| crystal | system | theory | remark | zinc-67 quadrupolar coupling C_Q [MHz] |
|---|---|---|---|---|
| amorphous InGaZnO4 of low density (5.24 g/cm³) | Zn atom (bonded to 5 O at 1.99 to 2.15 Å), defect-free, quenched sample 5 | LAK on r2SCAN geometries | such values missed their lab check; a learned potential made the glass | 13.6 |